Calculated properties

## VRh2Ga [P4/mmm]
r2SCAN results
mean density of states in a window of roughly ±0.2 eV centred on EF: 0.625 states/eV per atom
Fermi velocity averaged over the Fermi surface: 4.692 10⁵ m/s
Drude plasma energy ħω_p averaged over directions: 5.721 eV
basal-plane Drude plasma energy ħω_p: 5.443 eV
ωp ∥ c: 6.240 eV
ρ0λ averaged over transport directions: 8.323 10⁻¹⁶ Ω m²

## TiHfGa6 [P4/mmm], on the lattice of ScHfGa6
PBEsol results
remark: doubtful
mean density of states in a window of roughly ±0.2 eV centred on EF: 0.557 states/eV per atom

## Sc3Pt2 [P-3m1]
PBEsol results
mean density of states in a window of roughly ±0.2 eV centred on EF: 0.533 states/eV per atom
Voigt–Reuss–Hill shear modulus: 47.40 GPa
Young's modulus (Voigt–Reuss–Hill average): 125.5 GPa
C11: 175.5 GPa
C12: 86.17 GPa
C13: 90.86 GPa

## PtNi5 [P-6m2], lattice fixed to that of CoNi5
AM05+SOC results
mean density of states in a window of roughly ±0.2 eV centred on EF: 1.814 states/eV per atom
maximum local spin moment: 0.647 μB
magnitude of the largest atomic orbital magnetic moment: 0.048 μB

## TaW2B6 [R-3m]
WC results
mean density of states in a window of roughly ±0.2 eV centred on EF: 0.302 states/eV per atom

## YScSe2 [R-3m]
PBEsol+SOC results
mean density of states in a window of roughly ±0.2 eV centred on EF: 0.554 states/eV per atom
Fermi velocity averaged over the Fermi surface: 6.250 10⁵ m/s

## Ta7Mo [Cmmm], (010) biaxial strain, ε = -2.4%
r2SCAN results
mean density of states in a window of roughly ±0.2 eV centred on EF: 1.135 states/eV per atom
E_strain: 18.85 meV atom⁻¹
half-trace of the in-plane stress tensor (compression negative): -7.297 GPa

## WRuRhPt [Pmmm]
HSEsol results
mean density of states in a window of roughly ±0.2 eV centred on EF: 0.555 states/eV per atom
Fermi velocity averaged over the Fermi surface: 4.836 10⁵ m/s

## ordered GaTe0.5Se0.5 [P4mm]
r2SCAN results
mean density of states in a window of roughly ±0.2 eV centred on EF: 0.332 states/eV per atom
Fermi velocity averaged over the Fermi surface: 9.759 10⁵ m/s
Drude plasma energy ħω_p averaged over directions: 6.266 eV
basal-plane Drude plasma energy ħω_p: 7.540 eV
ωp ∥ c: 2.027 eV
ρ0λ averaged over transport directions: 13.55 10⁻¹⁶ Ω m²

## Ti4N5 [I4/m]
r2SCAN+SOC results
mean density of states in a window of roughly ±0.2 eV centred on EF: 0.227 states/eV per atom

## B2 AuMg [Pm-3m], +2.25% biaxial strain parallel to (001), zero out-of-plane strain
PBEsol results
mean density of states in a window of roughly ±0.2 eV centred on EF: 0.289 states/eV per atom
Fermi velocity averaged over the Fermi surface: 13.31 10⁵ m/s
E_strain: 8.839 meV atom⁻¹
half-trace of the in-plane stress tensor (compression negative): 3.822 GPa

## Pd8TeS [P-4]
HSE06 results
mean density of states in a window of roughly ±0.2 eV centred on EF: 0.339 states/eV per atom